According to ωB97M-V//r²SCAN+rVV10 with a CCSD(T) cluster correction, the reaction CH3* + H* → CH2* + H2(g) (elimination from an adsorbed fragment; the group's H leaves with the other site's H, and its C atom bonds to that site) at an atom of a step's edge and a top atom bonded to it (C-CH3 and Si-H) on otherwise H-covered 4H-SiC(0001) with bilayer steps (2.62 nm² cell) (remark: not checked against measurements) has an activation energy of 3.83 eV and a ΔE‡_rev (adsorbed products) of 1.41 eV. At the r²SCAN+rVV10 level, the reaction SiHCl* → SiCl* + H* (decomposition of an adsorbed fragment; the group's H moves to a surface Ge atom that is bonded to its site) bridging neighbouring atoms of two dimers in one row (Ge and Ge) on otherwise clean Si(001)-2×1, with its top layer of Ge (2.36 nm² cell) (remark: this method missed its lab check on barriers; a state with two lone dangling bonds may have a lower, spin-polarized form) shows a ΔE‡ (from the start of the path) of 0.99 eV and an Ea,rev of 0.84 eV. At the r²SCAN+rVV10 level, the reaction O-H* + SiMe3Cl + NH3 → O-SiMe3* + NH3·HCl (first ligand exchange) on α-cristobalite SiO2(101) with 4.9 Q3 silanols (single Si-OH) per nm² (in-plane supercell area 1.63 nm²) (remark: this method missed its lab check on barriers; a higher saddle may lie on the way; the saddle covers only a later part of the step) shows a ΔE‡ (from the start of the path) of 1.13 eV, an apparent barrier referenced to separated reactants of -0.54 eV and a ΔE‡_rev (adsorbed products) of 1.25 eV. According to r²SCAN+rVV10, the reaction CH3SO3* → CH3* + SO2* + O* at a full inhibitor layer of methanesulfonic acid (bound by MeSO3H → CH3SO3* + ½ H2; 6.1 per nm²) on W (110), bare (in-plane cell area 1.48 nm²) (remark: this method missed its lab check on layers' densities and losses; other bonds change too) has an activation barrier of 1.59 eV and a maximum barrier from a local minimum on the reaction path of 2.86 eV. According to HSE06-D3(BJ)//r²SCAN+rVV10, the etch step H2O2(g) → H2O (near the surface, with no covalent bond to it) + O (on the site's own Si and its neighbour Si), with the surface's Si-Si parted (the first reaction of H2O2 near the Si-Si back bond of (*Si)(*SiH)2Si(OH)) on H-terminated Si(110) (one H per surface Si atom) (A_cell = 1.25 nm²) (remark: r2SCAN+rVV10 missed its lab check on barriers; another bond may react more easily) has an activation energy from the adsorbed state of 1.12 eV, a ΔE‡ measured from the separated reactants of 0.77 eV and an Ea,rev of 5.90 eV. At the r²SCAN+rVV10 level, the reaction SiMe3(OMe) → C4H11OSi* + H* (by C-H scission; SiMe3(OMe) = methoxytrimethylsilane) on Mo (110), bare (in-plane cell area 1.12 nm²) (remark: this method missed its lab check on barriers) shows an activation barrier from the adsorbed state of 0.46 eV and a transition-state energy referenced to the reactants at infinite separation of -0.59 eV. According to ωB97M-V//r²SCAN+rVV10, the reaction HfCl4 → HfCl3* + Cl* (dissociative adsorption) on bare rutile TiO2(110) (in-plane supercell area 1.15 nm²) (remark: r2SCAN+rVV10 missed its lab check on barriers; sensitive to the slab's thickness) has an activation energy from the adsorbed state of 0.39 eV, an apparent barrier referenced to separated reactants of -1.96 eV, an Ea,rev of 0.01 eV and an overall activation energy, largest rise from any state to a later one of 0.39 eV. According to ωB97M-V//r²SCAN+rVV10, the etch step CF3I(g) → CF3 (on 1 O) + I (on 2 Hf) (CF3I breaking its C-I bond) on bare monoclinic HfO2(001) (1.06 nm² cell) (remark: not checked against measurements; the surface is metastable, as it has a lower form) has an activation energy from the adsorbed state of 2.02 eV, an energy of the TS referenced to the separated reactants of 1.27 eV, a reverse reaction barrier of 4.58 eV and an overall energy barrier (largest energy rise from any state to any later state) of 2.02 eV. According to HSE06-D3(BJ)//r²SCAN+rVV10, the reaction Ru(EtCp)2 → Ru(EtCp)* + EtCp* (Ru(EtCp)2 = bis(ethylcyclopentadienyl)ruthenium) on clean, unfunctionalized surface of amorphous Al2O3 (in-plane cell area 1.11 nm²) (remark: r2SCAN+rVV10 missed its lab check on barriers; includes a rearrangement of the surface; one patch of a glass that a learned potential made; the saddle covers only part of the step) has an activation barrier from the adsorbed state of 2.29 eV. According to rev-vdW-DF2//r²SCAN+rVV10, the reaction Si2H6(g) + H* → SiH3* + SiH4(g) (exchange with a surface group; the molecule's Si atom gives one of its own H atoms to the leaving group, and takes the surface's) at a surface Si atom on H-covered pseudomorphic Si0.75Ge0.25(001)-2×1 with the in-plane lattice of Si, film strain −1.0% (in-plane supercell area 2.36 nm²) (remark: not checked against measurements; one random arrangement of the alloy) has an activation energy from the adsorbed state of 1.77 eV, an apparent barrier referenced to separated reactants of 1.41 eV, a ΔE‡_rev (adsorbed products) of 1.89 eV and a maximum uphill energy along the full pathway through desorption, from any state to any later one of 1.77 eV. At the HSE06-D3(BJ)//r²SCAN+rVV10 level, the reaction SiHCl3(g) → SiHCl2* + Cl* (dissociative adsorption; SiHCl2 goes to the As atom and Cl to the Si atom) at the two atoms of one dimer (bare Si and bare As) on otherwise H-covered Si(001)-2×1 (2.36 nm² cell) (remark: r2SCAN+rVV10 missed its lab check on barriers) shows an activation energy from the adsorbed state of 0.88 eV, an apparent barrier referenced to separated reactants of 0.37 eV and an overall activation energy, largest rise from any state to a later one of 0.88 eV. At the rev-vdW-DF2//r²SCAN+rVV10 level, the ligand transfer F* + AlCl(CH3)2 → Cl* + AlF(CH3)2, which hands Cl to a top Sc atom (originally bonded to 5 F) on fivefold site on the (100) surface of ScF3 (1.62 nm² slab cell) (remark: r2SCAN+rVV10 missed its lab check on barriers; a lower path may exist; no saddle was found) shows an activation energy from the adsorbed state of 1.81 eV. According to rev-vdW-DF2//r²SCAN+rVV10, the reaction N-H* + HfCl4 → N-HfCl3* + HCl (first ligand exchange) on GaN(10-10) fully covered by NH2 on the top Ga sites and H on the top N sites, one per site (in-plane supercell area 0.99 nm²) (remark: r2SCAN+rVV10 missed its lab check on barriers; a higher saddle may lie on the way) has an activation energy from the adsorbed state of 0.86 eV, an apparent barrier referenced to separated reactants of -1.20 eV, a ΔE‡_rev (adsorbed products) of 0.44 eV and a maximum uphill energy along the full pathway through desorption, from any state to any later one of 2.01 eV. According to rev-vdW-DF2//r²SCAN+rVV10, the reaction H2(g) + Cl* → H* + HCl(g) (exchange with a surface group; the two bonds swap partners) at a surface Ge atom on Cl-terminated Ge(110) (in-plane supercell area 1.36 nm²) (remark: not checked against measurements; a higher saddle may lie on the way; includes the strain of a crowded layer) has an activation energy from the adsorbed state of 1.62 eV, an apparent barrier referenced to separated reactants of 1.47 eV and a ΔE‡_rev (adsorbed products) of 1.53 eV. At the r²SCAN+rVV10 level, the reaction C5H13O2Si* + H* → C3H8 + C2H6O2Si* at a full inhibitor layer of trimethoxy(propyl)silane (bound by Si(nPr)(OMe)3 + H* → SiC5H13O2* + CH4O; 1.6 per nm²) on amorphous Ta2O5 with 4.7 OH per nm² (1.27 nm² cell) (remark: this method missed its lab check on layers' densities and losses; one patch of a glass that a learned potential made; the slab has a lower form) shows an activation barrier of 1.87 eV and a ΔE_rxn (separated products) of 0.45 eV. At the rev-vdW-DF2//r²SCAN+rVV10 level, the reaction N-HfCl3* + N2H4 → N-HfCl2(NHNH2)* + HCl (co-reactant's ligand exchange; following N-H* + HfCl4 → N-HfCl3* + HCl; the grafted Hf is bonded to one N and three NH2 of the surface) on β-Si3N4(0001) substrate with reactive-site densities of 6.0 NH2/nm² and 6.0 NH/nm² (in-plane supercell area 1.50 nm²) (remark: r2SCAN+rVV10 missed its lab check on barriers; a higher saddle may lie on the way) shows a reaction barrier starting from an intermediate, E_act of 1.09 eV, an apparent barrier referenced to separated reactants of 0.45 eV, a reverse barrier from an intermediate of 1.10 eV and a maximum uphill energy along the full pathway through desorption, from any state to any later one of 1.55 eV.